First-principles data

| Formula | Symmetry | System | Functional | Result |
|---|---|---|---|---|
| GaN (gallium nitride) | - | complex of an interstitial hydrogen atom and phosphorus at the nitrogen position, charge +1, atom: Ga with 2 N at 1.85 Å, 1 H at 1.90 Å and 1 P at 2.18 Å, 1.9 Å from the defect | r²SCAN | Bader charge of Ga (ground state) 1.33 e; change in the Bader charge of Ga (from the perfect crystal) -0.28 e |
| InGaZnO4 | P2/m | Ga on Zn's site next to interstitial O, Ga and Zn ordered in rows, charge -1, on the O site with 2 Ga at 1.89 to 1.90 Å and 2 Zn at 1.99 to 2.34 Å | r²SCAN | Bader charge of Ga (one atom 1.2 Å from the defect's centre) 1.99 e; Bader charge of O (one atom 1.2 Å from the defect's centre) -1.31 e; Bader charge of O (one atom 1.3 Å from the defect's centre) -1.29 e; Bader charge of Zn (one atom 2.3 Å from the defect's centre) 1.36 e; Bader charge of O (mean over 2 atoms 2.5 Å from the defect's centre) -1.30 e; Bader charge of Ga (one atom 2.5 Å from the defect's centre) 1.90 e |
| zinc-blende GaAs | F-43m | interstitial N, charge +1, atom: Ga with 1 N at 1.87 Å and 2 As at 2.35 to 2.36 Å, 1.9 Å from the defect | r²SCAN | Bader charge of Ga (ground state) 0.86 e; change in the Bader charge of Ga (from the perfect crystal) 0.19 e |
| beta-gallium oxide | No. 12 | carbon at the oxygen position, defect charge +4, O site with CN = 3, host d(O–Ga) = 1.84–1.94 Å | r²SCAN | Bader charge of Ga (one atom 1.3 Å from the defect's centre) 1.14 e; Bader charge of O (mean over 2 atoms 1.6 Å from the defect's centre) -1.28 e; Bader charge of Ga (one atom 1.9 Å from the defect's centre) 1.53 e; Bader charge of O (one atom 2.5 Å from the defect's centre) -1.28 e; Bader charge of O (one atom 2.8 Å from the defect's centre) -1.27 e; Bader charge of O (mean over 2 atoms 3.1 Å from the defect's centre) -1.30 e |